Computed values

Task: estimate the r²SCAN+rVV10 result for 2H-MoS2 (P63/mmc) with Ta on 12.5% of the Mo sites (2.3×10²¹ cm⁻³) (bulk layered crystal, periodic array of neutral dopants, at the undoped r2SCAN+rVV10 lattice) (remark: not checked against measurements).
Answer: average linear lattice strain if the cell were allowed to relax 0.097 %, (c − c₀)/c₀ expected on cell optimisation -1.401 %, lattice strain perpendicular to the c axis upon cell relaxation 0.847 %, linear lattice strain per unit dopant concentration 0.42 Å3 and calculated band gap change due to dopant-induced lattice strain alone -0.090 eV

Q: What does HSE06+rVV10 on r²SCAN+rVV10 geometries give for lone Cd atom on a substrate-free h-BN monolayer with a four-atom hole left by taking out one N and its three nearest neighbours (where it lands, in a periodic sheet of 68 atoms)?
A: The HOMO energy relative to the vacuum level on the atom's side is -6.59 eV and the lowest unoccupied level relative to vacuum on the atom side is -5.52 eV.